Computed values

Ba2AgGe3 in Fmmm was studied in DFT (r2SCAN), where its λ at the reflectance dip equals 440 nm and its R at the reflectance dip equals 38 %. Within r2SCAN+U, NiCoFeF6 in P42nm is found to have an AFM–PM transition temperature TN of 50 K, a mean-field ordering temperature of 69 K, a θCW of -60 K, a magnon energy bandwidth of 19 meV, a maximum spin wave speed c_max of 3.4 km/s and a smallest spin wave velocity of 2.3 km/s. Sc8PTe3S3 in R-3m was studied in DFT (r2SCAN), where its V/N equals 22.1 Å3/atom. CsB5O8 in P21/c was studied in DFT (r2SCAN), where its ⟨q_Bader⟩(Cs) equals 0.92 e, its ⟨q_Bader⟩(B) equals 2.43 e and its ⟨q_Bader⟩(O) equals -1.64 e.